Ta_6 adsorbed on pristine CoSi2(111) with an outermost Si-Co-Si trilayer, lowest in energy among the flat-lying isomers / r2SCAN+rVV10 (remark: the program warned about an electronic state) / minimum intra-cluster Ta-Ta bond length 2.90 Å / min. distance to a surface silicon atom 2.41 Å / total Bader charge of the cluster 4.87 e / net Hirshfeld spin moment of the cluster 0.9 μ_B / adhesion energy of the cluster to the support, without cluster relaxation energy (positive = attractive) 33.13 eV